{"formula": "Al₆Cu₃Ni₂Pt", "sg": "P4mm", "xc": "HSE06", "density of states within about 0.4 eV of the Fermi energy [states/eV per atom]": 0.192}
{"formula": "In₃S₄", "sg": "P1̄", "case": "Se replacing S (5-fold site), site fraction 1/20", "xc": "rev-vdW-DF2", "density of states within about 0.4 eV of the Fermi energy [states/eV per atom]": 0.204}
{"formula": "VTi₂Zr₂C₅", "sg": "R3̄m", "case": "neutral vanadium on the Ti site, supercell of 40 atoms", "xc": "r²SCAN", "density of states within about 0.4 eV of the Fermi energy [states/eV per atom]": 0.261}
{"formula": "Ge7C", "sg": "Pmm2", "xc": "PBEsol", "density of states within about 0.4 eV of the Fermi energy [states/eV per atom]": 0.091, "isotropic shear modulus μ (Hill approximation) [GPa]": 55.42, "isotropic Young's modulus in the Voigt–Reuss–Hill (VRH) scheme [GPa]": 135.2, "Voigt-Reuss-Hill Poisson ratio ν_VRH": 0.220, "empirically predicted hardness H_V [GPa]": 8.369}
{"formula": "W₂Ta₂S₇Se", "sg": "Cm", "case": "Sb replacing S (site 7 of 7), site fraction 1/21", "xc": "LDA", "density of states within about 0.4 eV of the Fermi energy [states/eV per atom]": 0.361}
{"formula": "LiBa2Fe2N3", "sg": "C2/c", "case": "O substituting for N (6-fold site), 1 in 12", "xc": "HLE17", "remark": "doubtful", "density of states within about 0.4 eV of the Fermi energy [states/eV per atom]": 0.238, "spin polarization P close to the Fermi level [%]": 11.56, "total magnetic moment per cell [μB]": 0.995, "maximum site-projected spin moment [μB]": 2.750}
{"formula": "Bi₄SnSc₅", "sg": "I4/m", "case": "As replacing Bi, site fraction 1/12", "xc": "LDA", "density of states within about 0.4 eV of the Fermi energy [states/eV per atom]": 0.378}
{"formula": "Mo₃NbZr₂N₆", "sg": "P312", "xc": "MS0", "density of states within about 0.4 eV of the Fermi energy [states/eV per atom]": 0.375}
{"formula": "Sc3Ru2Pt", "sg": "P-3m1", "xc": "HSE06", "density of states within about 0.4 eV of the Fermi energy [states/eV per atom]": 0.331}
{"formula": "Hf₄SiC₂", "sg": "P2₁/m", "case": "Ge replacing C, site fraction 1/8", "xc": "HSE06", "density of states within about 0.4 eV of the Fermi energy [states/eV per atom]": 0.318}
{"formula": "Hf3Ta2S3Se7", "sg": "P3m1", "xc": "optB88-vdW", "density of states within about 0.4 eV of the Fermi energy [states/eV per atom]": 0.329}
{"formula": "MnP-type palladium monosilicide", "sg": "Pnma", "case": "As replacing Pd, site fraction 1/16", "xc": "r2SCAN+SOC", "density of states within about 0.4 eV of the Fermi energy [states/eV per atom]": 0.302}